amorphous InGaZnO4, In atom (bonded to 5 O; to 6 O without the defect; 2.47 Å from the defect) at an O vacancy (charge 0; the missing O was bonded to 3 In and 1 Zn; nearest metals Zn at 1.6 Å, In at 1.6 Å, In at 2.3 Å, In at 2.5 Å and Ga at 3.6 Å); HSE06 on r2SCAN geometries (remark: such values missed their lab check, which had only other elements; a learned potential made the glass); ¹¹⁵In quadrupolar coupling constant C_Q: -190 MHz